Crystal; Space group; Method; Result
Ag₂Y₂Si₃; Cmcm; r2SCAN; "perceptual lightness L* 76; a* 0.00; b* (CIELAB color) 3; C* value in CIELAB color space 3"
C18H14Cl4CuN4O10; P-1; r2SCAN+rVV10; "N_v at room temperature 4e+20 cm⁻³; valence-band separation E_v1 − E_v2 within the VBM spin channel 0.01 eV; depth of the opposite-spin valence-band top below the VBM 0.03 eV"
Ga₂SrGe₂; P3̄m1; r2SCAN; resistivity × MFP, worst axis 78.9 ×10⁻¹⁶ Ω m²
La₄GeSiSe₂; Imma; r2SCAN+rVV10; V/N 29.7 Å^3/atom
ULa₂Rb₃Te₆; C2/m; r2SCAN+rVV10; "electron density-of-states effective mass 0.87 m₀; effective conduction band density of states (300 K) 2e+19 cm⁻³; energy offset of the next same-spin conduction band 0.17 eV; energy separation to the opposite-spin conduction band minimum 0.13 eV; m_h* 21 m₀; hole DOS mass m_dh 11 m₀"
LaScSb; P4/nmm; r2SCAN+rVV10; "saturation magnetization 0.13 T; spin polarisation at the Fermi level 58 %"
Hf₂NpNa₃N₆; C2/m; r2SCAN; energy separation ΔE to the next valence band 0.48 eV
Ba2NiPuO6; Fm-3m; r2SCAN+U; formation enthalpy -2.70 eV/atom
Ga₅AuSc₃; P6̄2m; r2SCAN; "Sc-site V_zz -2.26 ×10²¹ V/m²; asymmetry parameter of the electric field gradient at Sc 0.13; magnitude of the Sc quadrupole coupling constant 12.0 MHz; maximum scandium nuclear quadrupole resonance (NQR) frequency 2.57 MHz"
TiMn₂Na₃Se₆; C2/m; r2SCAN; "3d orbital population per Mn atom (occupied states) 5.3; E_F-referenced center of mass of the occupied Mn 3d partial DOS -3.27 eV; 3d orbital population per Ti atom (occupied states) 2.5; E_F-referenced center of mass of the occupied Ti 3d partial DOS -2.94 eV; 4p orbital population per Se atom (occupied states) 4.9; E_F-referenced center of mass of the occupied Se 4p partial DOS -2.81 eV"
C₂H₆Br₂S; P2₁/c; r2SCAN+rVV10 shifted to the HSE06 gap; "refractive index at 589 nm nearly normal to the bc plane 1.73; refractive index (589 nm, 9° from c) 2.33; n_b(589 nm) 2.34"
WV₂Te₆; C2/m; r2SCAN+rVV10; magnitude of the V spin magnetic moment with spin-orbit coupling 1.45 Bohr magnetons
SrAgRhF6; P312; r2SCAN; "electron density-of-states effective mass 12 m₀; effective conduction band density of states (300 K) 1e+21 cm⁻³; energy difference between the first and second conduction bands 0.06 eV; m_h* 28 m₀; hole DOS mass m_dh 35 m₀; N_v at room temperature 5.3e+21 cm⁻³"
SnAl₂Ru₃; P4/mmm; r2SCAN; "average QTAIM atomic volume of Ru 20.2 Å³; average QTAIM atomic volume of Al 5.4 Å³; average QTAIM atomic volume of Sn 14.3 Å³"
C₁₁H₁₄OS; P1̄; r2SCAN+rVV10 shifted to the HSE06 gap; "a-axis refractive index at 589 nm 1.59; refractive index (589 nm, 39° from c) 1.84; refractive index at 589 nm in a direction 48° from the b axis 1.95"
AlRh₁₂Fe₃; P4/mmm; r2SCAN; "Fe–Rh nearest-neighbor distance 2.65 angstrom; nearest-neighbour Rh–Rh distance 2.67 angstrom; Rh–Al nearest-neighbor distance 2.68 angstrom"